- (110)-oriented Zr3CAs surface (#63), 13.3 Å thin film: HISS N(E) within ~0.2 eV of EF 0.434 states/eV per atom
- (100)-oriented Mg3Pt7 surface (#12), 20.8 Å thin film: r²SCAN N(E) within ~0.2 eV of EF 0.595 states/eV per atom
- Au2In6Sn (#164): HSE06 N(E) within ~0.2 eV of EF 0.297 states/eV per atom
- (110)-oriented Mo8Ru surface (#139), 6.6 Å thin film: r²SCAN N(E) within ~0.2 eV of EF 1.124 states/eV per atom
- (10-10)-oriented ZrNiGe surface (#186), 14.1 Å thin film: PBEsol N(E) within ~0.2 eV of EF 0.539 states/eV per atom
- HgCd2 (#139): r²SCAN N(E) within ~0.2 eV of EF 0.279 states/eV per atom, average Fermi velocity 12.94 10⁵ m/s
- Fr2WBr6, (111)-cut slab, ~12 Å thick, indexed on the ordered crystal's axes, outermost Br replaced by Cl: r²SCAN N(E) within ~0.2 eV of EF 1.524 states/eV per atom
- TaSe2 (#64), isolated sheet, 1-layer: HSEsol+SOC N(E) within ~0.2 eV of EF 0.488 states/eV per atom
- RhSn2 (I4/mcm), (101) surface, 8.5 Å film: rev-vdW-DF2 (remark: doubtful) N(E) within ~0.2 eV of EF 0.559 states/eV per atom
- Au2In3 (#194): WC N(E) within ~0.2 eV of EF 0.365 states/eV per atom
- (001)-oriented TiVGe surface (#129), 7.0 Å thin film: MVS N(E) within ~0.2 eV of EF 0.883 states/eV per atom, spin polarisation near the Fermi level 55.75 %, highest spin moment of any atom 0.772 Bohr magnetons
- ZrAuGa, (110)-cut slab, thickness of about 13 Å, with substitution of the outermost Ga by In: LDA N(E) within ~0.2 eV of EF 0.649 states/eV per atom
- γ-LiFeO2: PBEsol N(E) within ~0.2 eV of EF 0.648 states/eV per atom, spin polarisation near the Fermi level -48.10 %, highest spin moment of any atom 2.675 Bohr magnetons [experimental value: ordered moment 4.5 μB (tetragonal, for Fe, 77 K)]
- Y5PtS4 (I4/mmm), (100) surface, 5.9 Å film: r²SCAN+SOC N(E) within ~0.2 eV of EF 0.589 states/eV per atom
- Sc2Ni2In, (100) film, about 7 Å thick (on the ordered crystal's own axes): vdW-DF2 N(E) within ~0.2 eV of EF 0.855 states/eV per atom
- (101)-oriented Ti4RhCo surface (#123), 11.4 Å thin film: LDA N(E) within ~0.2 eV of EF 0.979 states/eV per atom, highest spin moment of any atom 0.002 Bohr magnetons
- (110)-oriented Ir3Ni surface (#47), 6.5 Å thin film: r²SCAN N(E) within ~0.2 eV of EF 1.431 states/eV per atom
- HfNb2Se6 (#12), isolated sheet, 1-layer: HSE06+D3(BJ) N(E) within ~0.2 eV of EF 0.360 states/eV per atom
- YScAuAg, (110) film, about 10 Å thick, with Mg for the outermost Ag: r²SCAN N(E) within ~0.2 eV of EF 0.852 states/eV per atom
- SrMgLaIn, (110)-cut slab, thickness of about 14 Å, with substitution of the outermost In by Hg: PBEsol N(E) within ~0.2 eV of EF 0.997 states/eV per atom
- (110)-oriented Co4ZnAl5 surface (#123), 6.0 Å thin film: PBEsol N(E) within ~0.2 eV of EF 0.759 states/eV per atom
- (100)-oriented AgCuAl surface (#11), 8.2 Å thin film: PBEsol N(E) within ~0.2 eV of EF 0.300 states/eV per atom
- (010)-oriented Y8ZnAl2 surface (#12), 7.6 Å thin film: r²SCAN+SOC N(E) within ~0.2 eV of EF 1.183 states/eV per atom
- (010)-oriented Ti6TaIn5 surface (#65), 6.6 Å thin film: r²SCAN N(E) within ~0.2 eV of EF 1.422 states/eV per atom
- (110)-oriented Pt5Ag4 surface (#139), 12.0 Å thin film: HSE06 N(E) within ~0.2 eV of EF 0.504 states/eV per atom
- (10-11)-oriented Mg2Rh3Ge2 surface (#166), 3.6 Å thin film: HSE06 N(E) within ~0.2 eV of EF 0.504 states/eV per atom
- ScRh4 (I4/m), (110) surface, 4.3 Å film: r²SCAN N(E) within ~0.2 eV of EF 1.362 states/eV per atom
- RuIr2Co2, (0001) film, about 10 Å thick (on the ordered crystal's own axes), with Cu for the outermost Ir: optB86b-vdW N(E) within ~0.2 eV of EF 1.094 states/eV per atom, spin polarisation near the Fermi level -36.70 %, highest spin moment of any atom 1.072 Bohr magnetons
- SrY2Ni4Ga2 (C2/m), (110) surface, 7.6 Å film: LDA N(E) within ~0.2 eV of EF 0.832 states/eV per atom
- (100)-oriented NbMoN surface (#129), 10.8 Å thin film: PBEsol N(E) within ~0.2 eV of EF 0.527 states/eV per atom
- (110)-oriented Au3Sn2Sb surface (#15), 13.1 Å thin film: PBEsol (remark: doubtful) N(E) within ~0.2 eV of EF 0.425 states/eV per atom
- VMo (Pmmn), (100) surface, 9.2 Å film: r²SCAN+SOC N(E) within ~0.2 eV of EF 0.988 states/eV per atom